First-principles data

[PET-OMat-S (machine-learned potential)] Ga3Al2P3Sb2 (space group R3m), selenium-on-antimony substitution (next to 4 Ga), 1 in 8: substitution energy = -0.8 eV
[DFT (PBEsol)] KNaMg2Bi2 (space group P4mm), Te substituting for Bi (site 1 of 2), 1 in 8: substitution energy = -0.3 eV
[r2SCAN meta-GGA] Zr6C2N (space group P-31m), hafnium-on-zirconium substitution, 1 in 18 (remark: doubtful: the cells may differ in a second way, such as a distortion that only some of them made, so their differences needn't come from the stated change): substitution energy = -0.1 eV
[r2SCAN meta-GGA] InGa3P3As (space group Amm2), germanium-on-gallium substitution (next to 1 As and 3 P), 1 in 12 (remark: doubtful): substitution energy = 1.7 eV
[r2SCAN+D3(BJ)] InGa2AlAs4 (space group Amm2), zinc-on-aluminum substitution, 1 in 4: substitution energy = 1.1 eV
[DFT (PBEsol)] V7Mo (space group R-3m), titanium-on-molybdenum substitution, 1 in 4: substitution energy = 0.5 eV
[r2SCAN meta-GGA] Al6C3N2 (space group R-3m), bromine-on-carbon substitution (4-fold site), 1 in 9: substitution energy = 3.3 eV
[r2SCAN+D3(BJ)] HfTi4Te10 (space group P-3m1), sulfur-on-tellurium substitution (site 5 of 5), 1 in 30: substitution energy = -1.0 eV
[r2SCAN+rVV10] D019 WIr3 (space group P6_3/mmc), iron-on-iridium substitution, 1 in 18: substitution energy = 0.4 eV
[MACE-MPA-0 (machine-learned potential)] CaCu2As2 (space group Cmme), Co substituting for Cu (5-fold site), 1 in 12: substitution energy = -0.3 eV
[DFT-LDA] NbMo3S3Se5 (space group Cm), nitrogen-on-sulfur substitution (next to 2 Mo and 1 Nb), 1 in 6 (remark: doubtful: it includes the strain energy of another functional's geometry): substitution energy = 1.2 eV
[DFT-LDA] Nb2VAu2 (space group I4/mmm), manganese-on-vanadium substitution, 1 in 5 (remark: doubtful: it includes the strain energy of another functional's geometry): substitution energy = 0.4 eV
[optB88-vdW] 1T-hafnium ditelluride (space group P-3m1), iodine-on-tellurium substitution, 1 in 18 (remark: doubtful: it includes the strain energy of another functional's geometry): substitution energy = -0.7 eV
[r2SCAN meta-GGA] Ga3PAsSb (space group Pm), tin-on-gallium substitution (site 6 of 6), 1 in 12 (remark: doubtful): substitution energy = 1.5 eV
[DFT-LDA] Ag2ZnGeTe4 (space group I-42m), bromine-on-tellurium substitution, 1 in 16 (remark: doubtful: it includes the strain energy of another functional's geometry): substitution energy = -0.8 eV
[r2SCAN meta-GGA] In4Sn3O12 (space group P1), gallium-on-indium substitution (site 3 of 4), 1 in 8 (remark: doubtful: the cell isn't fully relaxed): substitution energy = -0.1 eV
[r2SCAN meta-GGA] InGaPSb (space group P3m1), selenium-on-antimony substitution, 1 in 9 (remark: doubtful): substitution energy = -0.2 eV
[MACE-MPA-0 (machine-learned potential)] SrCuTaS4 (space group P2_1/m), magnesium-on-copper substitution, 1 in 4: substitution energy = -1.2 eV
[HSE06 hybrid DFT] GeBi2Te4 (space group R-3m), gold-on-germanium substitution, 1 in 4 (remark: doubtful: it includes the strain energy of another functional's geometry): substitution energy = 0.8 eV
[mBEEF] AlB2-type scandium diboride, fluorine-on-boron substitution, 1 in 16 (remark: doubtful: it includes the strain energy of another functional's geometry): substitution energy = -0.1 eV
[HSE06 hybrid DFT] AlB2-type yttrium diboride (space group P6/mmm), titanium-on-yttrium substitution, 1 in 8 (remark: doubtful: it includes the strain energy of another functional's geometry): substitution energy = -0.5 eV
[DFT (PBEsol)] HfNb3V2N6 (space group P3m1), titanium-on-hafnium substitution, 1 in 4: substitution energy = -0.4 eV
[BLYP+D3] NaInP (space group C2/m), lead-on-phosphorus substitution, 1 in 12 (remark: doubtful: it includes the strain energy of another functional's geometry): substitution energy = 1.3 eV
[MACE-MPA-0+D3(BJ) (machine-learned potential)] In2Ga3Sb5 (space group F222), germanium-on-gallium substitution (site 2 of 2), 1 in 9: substitution energy = 0.8 eV
[DFT (PBEsol)] Ni3Sn-type Ti3In, cobalt-on-titanium substitution, 1 in 18: substitution energy = 0.6 eV
[HSE06 hybrid DFT] TiCoNiCu (space group Pmmm), gold-on-nickel substitution, 1 in 8: substitution energy = 0.9 eV
[r2SCAN meta-GGA] NaInSb (space group P1), Sn substituting for Sb (8-fold site), 1 in 12: substitution energy = 0.8 eV
[r2SCAN meta-GGA] edgarite (Nb3FeS6), chromium-on-iron substitution, 1 in 4 (remark: doubtful: the run may have ended in a false, metastable or unconverged electronic or spin state): substitution energy = -1.5 eV
[HSE06 hybrid DFT] Pb4SeTe3 (space group Pmmm), Sb substituting for Pb (site 2 of 3), 1 in 16 (remark: doubtful): substitution energy = 1.5 eV
[r2SCAN meta-GGA] MgCdZn2O4 (space group Pmm2), mercury-on-zinc substitution, 1 in 8: substitution energy = 2.8 eV
[revTPSS] ZrCo5 (space group F-43m), gold-on-cobalt substitution (16-fold site), 1 in 20 (remark: doubtful: it includes the strain energy of another functional's geometry): substitution energy = -0.5 eV
[r2SCAN+SOC] HfNb2P (space group Cmcm), zirconium-on-hafnium substitution, 1 in 6: substitution energy = -0.1 eV